DFT results

compound	symmetry	system	experimental value	theory	remark	surface energy σ [J/m^2]
reidite (ZrSiO4)	-	(001) slab, slab thickness = 13.1 Å	-	PET-OMAD-S (machine-learned potential)	-	1.05
YMn2GeC	Cmcm	(100) slab, slab thickness = 7.4 Å	-	GGA-PBEsol	-	2.21
MgZnO2	R3m	(11-20) slab, slab thickness = 6.5 Å	-	SevenNet-l3i5 (machine-learned potential)	-	1.08
NbVN2	P3m1	(11-20) slab, slab thickness = 4.6 Å	-	GGA-PBE	doubtful: it includes the strain energy of another functional's geometry	1.39
orthorhombic CaCl2	Pnnm	(010) surface, 9.7 Å film	-	GGA-PBEsol	doubtful: it includes the strain energy of another functional's geometry	0.28
CdZn4Se5	I-4m2	(100) slab, slab thickness = 8.1 Å	-	GGA-PBEsol	-	0.38
MgCd	Pmma	(110) surface, 5.5 Å film	-	PET-OMat-S (machine-learned potential)	-	0.48
ScInGaN3	P3m1	(11-20) slab, slab thickness = 6.3 Å	-	PET-OMat-S+D3(BJ) (machine-learned potential)	-	2.07
MnP-type ZrTe	Pnma	(010) slab, slab thickness = 7.5 Å	-	PET-OMat-S (machine-learned potential)	-	0.85
orthorhombic tridymite (SiO2)	C2221	(110) surface, 13.1 Å film	SiO2 (phase not stated): mean surface energy = 0.3 J/m²	SevenNet-0 (machine-learned potential)	-	1.69
Pb3S2Se	P-3m1	(11-20) slab, slab thickness = 4.2 Å	-	PET-OMat-S (machine-learned potential)	-	0.18
In2AlAsSb2	Imm2	(010) slab, slab thickness = 6.6 Å	-	r²SCAN	-	0.54
α-Fe	-	(110) slab, slab thickness = 5.9 Å	Fe (Im-3m): mean surface energy = 1.95 J/m²	SevenNet-l3i5 (machine-learned potential)	-	2.26
K2PtH4	I4/mmm	(100) surface, 14.2 Å film	-	GGA-PBEsol	-	0.25
GeS	R3m	(11-20) slab, slab thickness = 3.8 Å	-	GGA-PBE	doubtful: the cells may differ in a second way, such as a distortion that only some of them made, so their differences needn't come from the stated change	0.17
RbZrFeAs2	I-4m2	(100) slab, slab thickness = 8.4 Å	-	MACE-MPA-0 (machine-learned potential)	-	0.71